Computed values

[r2SCAN meta-GGA] Ga8NiLa2 (Cmmm, orthorhombic), scandium at the lanthanum position (Sc_La), substitution level 1/6: density of states within about 0.4 eV of the Fermi energy = 0.416 states/eV per atom
[DFT (PBEsol)] AuNi3 (I4/mmm, tetragonal), lithium at the nickel position (Li_Ni) (site 1 of 2), dopant: Li, 6.67%: density of states within about 0.4 eV of the Fermi energy = 1.412 states/eV per atom, spin polarisation near the Fermi level = -53.32 %, largest local magnetic moment (spin contribution) = 0.519 Bohr magnetons